Simulation summary

Within ωB97M-V//r²SCAN+rVV10, the etch reaction SnF4(s) + CH3CN(g) → SnF4(CH3CN)(g) of SnF4(s) (space group I4/mmm) (remark: only r2SCAN+rVV10 has a lab check's verdict) is found to have an overall reaction energy per removed atom of 1.16 eV.
An O atom (bonded to 1 Ga and 2 Zn; 1.76 Å from the defect) at an O vacancy (charge +2; the missing O was bonded to 2 Ga and 1 Zn; nearest metals Zn at 2.0 Å, Ga at 2.2 Å, Ga at 2.9 Å, Zn at 3.3 Å and Ga at 3.5 Å) in amorphous Ga-Zn-O with Ga:Zn = 1:1 was studied in r2SCAN (remark: not checked against measurements; a learned potential made the glass; without the cell's charged background, about 0.2 eV higher per unit of positive charge; with the core hole its sign may differ), where its initial-state O 1s core-level shift (CLS) from the mean O binding energy in the defect-free film equals -0.06 eV and its initial-state O 1s core-level shift (CLS) from the same atom's binding energy in the pristine structure equals 0.03 eV.
The carbon–carbon complex (C_i–C_i) in cubic diamond (C) (charge -1, C1 symmetry, further mode above the host's phonon bands: the 3rd highest of 3, largest on a C with 4 C as neighbours) was studied in r2SCAN, where its ω_harm equals 1438 1/cm.
Within LAK on r²SCAN geometries, an O atom (bonded to 1 In and 3 Zn; 3.54 Å from the defect) at an O vacancy holding two H (charge +2; as one H on metal and a hydroxyl; the missing O was bonded to 1 Ga and 3 Zn; nearest metals Ga at 1.6 Å, Zn at 2.1 Å, Zn at 2.1 Å, Zn at 2.6 Å and In at 3.4 Å) in a-InGaZnO (In:Ga:Zn = 1:3:6) (remark: such values missed their lab check; a learned potential made the glass) is found to have a ¹⁷O QCC (C_Q) of -2.43 MHz.
an O vacancy with added 2 F near the interface of SiO2 on Si(001) (model 2) (in the silicon, 0.8 Å away from interface 1) was studied in HSE06 (remark: one site in one model; shallow levels aren't counted), where its q for all EF within the Si band gap equals 0.00 e.
Within r2SCAN, Hf0.5Zr0.5O2:Sn (Pca2₁, Sn on 6.25% of cation sites) ((001) thin film, in-plane biaxial strain 0%, one Hf15Zr15Sn2O64 quasirandom supercell, homogeneous ferroelectric switching with the path passing through the tetragonal polymorph) (remark: the same calculation in r2SCAN+rVV10 missed its lab check; real films switch at far lower fields) is found to have an intrinsic coercive field from max. dE/dP along the path, forward switching of 14.8 MV/cm and a backward intrinsic coercive field (maximum-slope estimate from the switching path) of 14.4 MV/cm.
the reaction CH3OH* → CH3* + OH* on Rh(111) precovered with 11.9 O per nm² (1.01 nm² cell) was studied in rev-vdW-DF2, where its carbon-oxygen distance in the activated complex (bond being broken) equals 2.33 Å, its absolute value of the transition-state imaginary frequency, frozen slab equals 411 1/cm, its net Bader charge of the adsorbate at the transition state equals -0.01 e and its zero-point energy correction to the forward activation energy equals -0.15 eV.
Within PW6B95-D3(BJ)//ωB97X-D3(BJ), the gas-phase oxidative addition RhCp + HF → RhHCpF (remark: the same calculation in ωB97M-V missed its lab check on activation energies) is found to have an activation enthalpy at 298 K relative to the separated reactants on the singlet surface of 26.2 kJ mol⁻¹.
Within RPBE on rescaled rev-vdW-DF2 geometries, Pt(111) covered with a layer of atomic F (4.2 at./nm² of F) (remark: the same calculation in rev-vdW-DF2 missed its lab check on pure metals) is found to have an average binding energy per F with μ_F = E(HF, g) − ½ E(H2, g), negative if exothermic of 0.95 eV.
An O atom (neighbours Zn at 1.95 Å (which has 4 O), Zn at 2.02 Å (4 O), Zn at 2.02 Å (4 O), Zn at 2.07 Å (4 O)) in amorphous Ga-Zn-O with Ga:Zn = 1:5 (quenched structure 1, no defects, broadening of 1 eV, energy axis shifted so the ZnO peak matches experiment) was studied in r²SCAN with half a core hole (remark: not checked against measurements; a learned potential made the glass), where its maximum cross-section σ_max of the 1st of 2 O K-edge absorption peaks equals 1.32 Mb and its absolute height of the 2nd of 2 peaks in the oxygen K-edge absorption spectrum equals 0.52 Mb.
Within r2SCAN, vacancy-assisted titanium migration in Ru2Al3 (space group I4/mmm, No. 139) (Al-site substitutional–vacancy pair, vacancy also on the Al site) is found to have a Bader atomic charge of titanium in the transition-state configuration of 1.34 e, a μ(Ti) at the transition state of 0 Bohr magnetons, a saddle-point relaxation volume of -3.3 Å3, a nearest titanium-ruthenium distance at the transition state of 2.49 Å and a nearest titanium-aluminum distance at the transition state of 2.66 Å.
The reaction Se-Se + H2S → Se-SH + H-Se of one molecule with one Se-Se bond in amorphous GeSe2 (at one 2.34 Å bond picked for a low transition state and for a low product, with the attacked Se bonded to 1 Se and 1 Ge, and the leaving Se to 1 Se and 1 Ge at an angle of 101° to the bond) was studied in r²SCAN+rVV10 (remark: not checked against measurements; a learned potential made the glass; counted from a lower form of the glass), where its energy of the pre-reaction complex relative to the gas-phase molecule and the bare glass equals -0.48 eV.
Within r2SCAN, N diffusion along the Σ7 (321)[-111] symmetric tilt grain boundary in bcc Ta (remark: this method missed its lab check) is found to have a nitrogen interstitial migration energy in the [-111] direction of 1.36 eV and a nitrogen interstitial migration energy in the [1-45] direction of 2.14 eV.
Within rev-vdW-DF2, the reaction Ni(cyclo[CCHCHCHCH])(CH2CHCH2)* → Ni(CH2CHCH2)* + cyclo[CCHCHCHCH]* on Ni/Si-terminated NiSi(010) (axes b < a < c) (remark: this method missed its lab check; an adsorbate's ring lies on the surface, and has nearly left its metal) is found to have an activation energy (Ea) relative to the adsorbed reactant state of 0.36 eV.
Within r2SCAN, a freestanding [111]-oriented nanowire, 1.18 nm in diameter, of PtAl (space group P213, No. 198) (64-atom Al32Pt32 repeat unit, axial transport at 300 K) (remark: not checked against measurements) is found to have a ballistic quantum conductance at ΔEF = -0.1 eV of 3.35 G₀.
A cobalt atom occupying a zinc lattice site in MgZn7Se8 (space group F-43m, No. 216) (ordered alloy, Wyckoff position 4b coordinated by 4 Se atoms at 2.47 Å on average, in the growth limit that minimizes the defect formation energy, with Co and Zn chemical potentials of -0.13 and -1.18 eV referenced to the pure elements) was studied in r²SCAN with HSE06 band edges (remark: the defect may not keep this charge in a larger cell; not checked against measurements), where its ΔEf(q = +1) with the Fermi energy at the VBM equals 0.21 eV.
wurtzite AlN co-doped with In (8.33% of cation sites) and Y (8.33% of cation sites) (no applied stress, one quasirandom Al40In4Y4N48 supercell, single-domain homogeneous reversal by way of the h-BN-type structure) was studied in LDA (remark: not checked against measurements), where its transition-state energy for polarization switching, relative to the initial polar state equals 225.6 meV per formula unit, its energy difference between the reversed and initial states at fixed dopant positions equals 4.9 meV per formula unit and its spontaneous polarisation along c, taken as half the switched charge equals 126.7 μC cm⁻².
ZrO2 in the monoclinic P21/c phase with cation-site fractions of 3.12% Y and 3.12% Gd and a compensating O-site vacancy fraction of 1.56% (zero external stress, random alloy modelled by one Zr30YGdO63 SQS) was studied in PBEsol (remark: not checked against measurements), where its shortest lattice parameter of the pseudocubic cell equals 5.165 Å, its intermediate edge length of the pseudocubic cell equals 5.216 Å and its longest edge of the pseudocubic cell equals 5.323 Å.
A tellurium atom occupying an oxygen lattice site in bixbyite In2O3 (space group Ia-3, No. 206) (charge +1, spin 1/2, about C1 symmetry, nucleus: In with 5 O at 2.08 to 2.28 Å and 1 Te at 3.06 Å, 3.06 Å from the atom with the most spin) was studied in PBEsol on HSE06 geometries (remark: this charge is never the stable one), where its indium-115 quadrupole coupling constant eQV_zz/h equals 167 MHz and its atomic spin population (Voronoi partitioning) equals 0.074 electrons.
Within r²SCAN ΔSCF on r²SCAN+rVV10 geometries, a surface O atom (bonded to 3 Zr, and to Si of the adsorbate; 0.8 Å below the adsorbate-free surface's top heavy atom) beside intact adsorbed Si(OEt)4 on monoclinic ZrO2(-111) hydroxylated to 4.5 bridged OH groups/nm² (adsorption density 0.75 nm⁻²) (remark: its lab check passed, but had no case like this; a bond of the surface opens) is found to have a BE(O 1s) relative to E_vac of the surface prior to adsorption (single-line experimental calibration) of 535.55 eV, a binding energy offset of the oxygen 1s photoemission peak from the substrate's own peak of 0.89 eV, an initial-state contribution to the substrate-referenced oxygen 1s binding-energy shift of 0.44 eV and a ΔBE_final(O 1s) vs. substrate peak of 0.45 eV.
dissociation of adsorbed Al(C2H5)Cl2 into Al(C2H5)Cl* and Cl* on Al-terminated NiAl(100) was studied in r²SCAN+rVV10//rev-vdW-DF2 (remark: the same calculation in rev-vdW-DF2 missed its lab check), where its activation energy (Ea) relative to the adsorbed reactant state equals 0.30 eV and its saddle-point energy with respect to the gaseous reactant equals -2.49 eV.
Within r²SCAN with semicore states, a Ga atom (bonded to 4 O at 1.81 to 1.86 Å) (the highest in coupling of 3 such) in amorphous In-Ga-O with In:Ga = 3:1 (no defects, quench #7) (remark: such values missed their lab check; a learned potential made the glass) is found to have a C_Q(⁷¹Ga) of 13.4 MHz.
ZrO2 (polar orthorhombic Pca2₁) doped with Er on 6.25% of the cation sublattice and charge-balanced by vacancies on 1.56% of O sites ((001) film, +2% biaxial strain, Zr30Er2O63 SQS cell, homogeneous polarization switching with polar and spacer layers interchanged) was studied in r²SCAN+rVV10 (remark: not checked against measurements; the path passes a structure below both polar states; probably an upper bound), where its transition-state energy for polarization switching, relative to the initial polar state equals 14.3 meV per formula unit.
The arsenic–carbon complex (As_Si–C_O) in α-quartz SiO2 (M_tot = 0 μ_B at q = -1, M_tot = 1 μ_B at q = -2, metastable state at q = -1) was studied in HISS (remark: it has rearranged away from the named sites; one charge is never the lowest (negative U); the pair isn't bound at some charges), where its configuration coordinate displacement ΔQ for the -1/-2 transition equals 5.56 amu^½ Å and its largest shift in atomic position between the relaxed -1 and -2 charge states equals 0.47 Å.